When a Cu_{i}-Mg_{Al} pair in alpha-alumina (#167) (q = -1, S = 1/2, approximately C3 symmetry) is calculated with DD-PBE0 on HSE06 geometries (remark: this charge is never the stable one), the spin population summed over all Al atoms is 0.33 electrons, the spin population summed over all Cu atoms is 0.23 electrons, the spin population summed over all Mg atoms is 0.00 electrons and the spin population summed over all O atoms is 0.45 electrons. We ran PBEsol on HSE06 geometries on a V_{N}-Sc_{Al} pair in wurtzite aluminum nitride (#186) (Q = +2, S = 1/2, point group ~Cs) and found that its spin population summed over all Al atoms is 0.51 electrons, its spin population summed over all N atoms is 0.26 electrons and its spin population summed over all Sc atoms is 0.24 electrons.